| crystal | case | theory | remark | result |
|---|---|---|---|---|
| clean Ir(111) surface | surface Ir atom (bonded to 9 Ir, and to Cl of the adsorbate; 0.1 Å above the adsorbate-free surface's top heavy atom; one of 2 alike) beside intact adsorbed MoCl5, at a coverage of 0.98/nm² | r2SCAN on r2SCAN+rVV10 geometries | may be in another magnetic state | Bader charge of Ir (ground state) 0.10 e; Bader charge of Ir (with the core hole, counting its charge) -0.06 e |
| single Ir atom on free-standing ML 1H-MoS2 with an in-plane S divacancy, both vacancies in the top face at adjacent sites | adsorption from the upper side, relaxed | r2SCAN+rVV10 | - | Bader charge of Ir -0.27 e; Hirshfeld moment of Ir 0.69 μB; net spin moment 1 μB; shortest Ir-Mo distance 2.44 Å; shortest Ir-S distance 2.55 Å |
| Ir substituting for Ti in amorphous Ti35Al15N50 | averaged over sites | r2SCAN | a learned potential made the glass | Bader charge of Ir 0.04 e; Bader volume of Ir 19.5 Å³; magnetic moment of Ir 0.0 μB; distance from Ir to its nearest atom 2.03 Å |
| one Ir atom on free-standing monolayer 1H-WS2 with one W vacancy | where it lands | r2SCAN+rVV10 | - | Bader charge of Ir 0.30 e; Hirshfeld moment of Ir 0.11 μB; net spin moment 1 μB; shortest Ir-S distance 2.29 Å; shortest Ir-W distance 2.82 Å |